bare TiN(100), one impact of a neutral 25 eV Cl atom, incident along the normal, on a line that passes 1.08 Å from N at the top and 1.12 Å from Ti 0.2 Å below the top, slab at 0 K by r2SCAN molecular dynamics (remark: the total energy wasn't well conserved; one trajectory, not a mean) → largest recoil energy imparted to any one titanium atom of the target 8.65 eV, largest recoil energy imparted to any one nitrogen atom of the target 3.31 eV